crystal & space group & case & method & remark & result \\
\hline
conversion of [TiOF(OH)3]²⁻ and HF to [TiOF2(OH)2]²⁻ and H2O in the aqueous phase & - & - & ωB97M-V/SMD//B3LYP-D4 with 12 explicit outer waters plus a DLPNO-CCSD(T) correction found without them & not checked against measurements, and ωB97M-V/SMD's mean absolute error on binding constants is 1.8 log units & common logarithm of the reaction equilibrium constant at 25 °C 8.4 \\
β-Si3N4(0001) with surface densities of 6.0 nm⁻² for NH2 and 6.0 nm⁻² for NH & - & band of the antisymmetric C-H stretch of CH3 bonded to Si (4 modes per cell) at the reacting site after the step N-H* + SiMe3(NMe2) → N-SiMe2(NMe2)* + CH4, 1.5 nm² supercell & r²SCAN+rVV10 & not checked against measurements; the product may have lower forms & infrared intensity I⊥ (per cell, field perpendicular to the surface plane) 20 km/mol \\
zinc blende AlN co-doped with 12.5% Mg and 12.5% Ti on the cation sites & - & fully relaxed, single Al36Mg6Ti6N48 SQS & r²SCAN+rVV10 & - & ECN of Al 4.0; mean bond length at Al sites 1.896 angstrom; ECN of Ti 3.9; mean bond length at Ti sites 1.915 angstrom; ECN of Mg 4.0; mean bond length at Mg sites 2.046 angstrom \\
SiH4 coadsorbed with a pre-existing acetylacetonate adlayer (1.9 acac per nm²) on a Ni/Si-terminated NiSi(111) slab & - & 1.54 nm² cell, acac: acetylacetonate & rev-vdW-DF2 & this method missed its lab check on clean surfaces & E_ads (negative if bound) -0.31 eV \\
NaAuSn & Pnma, no. 62 & structure optimized with r2SCAN, axes chosen so that c > a > b & PBEsol + Boltzmann transport with a constant mean free path & the same calculation in r2SCAN missed its lab check & normal Hall coefficient at 295 K (low field along a, negative for n-type conduction) 0.417 ×10⁻¹⁰ m³/C; low-field ordinary Hall constant at 295 K for a field applied along the b direction (positive if hole-like) -4.45 ×10⁻¹⁰ m³/C; low-field ordinary Hall coefficient RH at 295 K for B ∥ c -3.97 ×10⁻¹⁰ m³/C; ordinary Hall coefficient R0 in the weak-field limit at 295 K, averaged over directions (negative for electron-like carriers) -2.67 ×10⁻¹⁰ m³/C \\
low-density non-crystalline InGaZnO4 (mass density 5.24 g/cm³) & - & O atom (neighbours Ga at 1.82 Å (which has 3 O), In at 2.09 Å (5 O), In at 2.14 Å (5 O); 3.21 Å from the defect) at an O vacancy holding one H (charge 0; as H on metal; the missing O was bonded to 1 Ga and 2 Zn; nearest metals Ga at 1.7 Å, Zn at 1.8 Å, Zn at 1.8 Å, In at 3.1 Å and Zn at 3.5 Å) & r2SCAN & a learned potential made the glass; it may ionize in a larger cell; this form is never the stable one in HSE06 & s-orbital spin population in the atom's PAW sphere 0.004 electrons; p-orbital spin population in the atom's PAW sphere 0.036 electrons \\
wurtzite-type AlN doped with silicon on 4.17% of the cation sites and carbon on 4.17% of the anion sites & - & fully relaxed, single Al46Si2C2N46 SQS & r²SCAN+rVV10 & - & open-circuit longitudinal sound velocity along the c axis 11.21 km/s \\
wurtzite GaN co-doped with Ca (8.33% of cation sites) and Zr (8.33% of cation sites) & - & (0001) film, 0% biaxial strain, one Ga40Ca4Zr4N48 SQS, single-domain & PBEsol & not checked against measurements & elastic constant C11 281 GPa; elastic constant C12 127 GPa; elastic constant C13 104 GPa; elastic constant C33 280 GPa; elastic constant C44 74 GPa \\
amorphous SiO2 film surface with an areal OH density of 4.1/nm² & - & reaction [C5H9O2]* + HfCl4 → Cl* + [C5H9O2]HfCl3 at a full inhibitor layer of pivalic acid (bound by tBuCOOH + OH* → C5H9O2* + H2O; 2.8 per nm²), 1.45 nm² periodic slab, gas held at 10 Pa & transition-state theory on r²SCAN+rVV10 & not checked against measurements; a higher saddle may lie on the way; one patch of a glass that a learned potential made; the slab has a lower form; with estimated vibrations & log10 of net reaction events per site per second at 150 °C, disregarding competing reactions -2.7; log10 of net reaction events per site per second at 250 °C, disregarding competing reactions -2.3; log10 of net reaction events per site per second at 350 °C, disregarding competing reactions -2.0 \\
Ir interstitial in a-HfSiO4 & - & q = +1, cell-to-cell mean & DD-PBE0 on r²SCAN geometries & not checked against measurements; a learned potential made the glass & barrier for 10 Å migration out of its deepest site 2.45 eV \\
freestanding (001)-oriented HfO2 thin film 6 cation layers thick, cut from the ferroelectric orthorhombic Pca2_1 phase & - & polarization along c, 1×2 surface cell, positive and negative polar surfaces bearing 2 OH⁻ and 2 H⁺ respectively, Al-doped (2 on Hf sites, with 1 O vacancy, per 52 Å² cell), dopants in the surface cation layer on the positive side & PBEsol on r²SCAN+rVV10 geometries & the same calculation in r2SCAN+rVV10 missed its lab check; includes a lasting rearrangement of the host; the doped film is only metastable with the dopants in the middle & ΔE_seg vs. mid-slab site (< 0 if segregation is favored) -0.700 eV per Al \\
Mo & Im-3m & Ti-H pair (Ti on Mo's site and interstitial H), 108-site supercell, 3.61 Å apart, sharing 1 host neighbour, H beside 4 Mo & PBEsol on rescaled r²SCAN geometries & not checked against measurements & binding energy of the complex (positive if association is favoured) 0.030 eV \\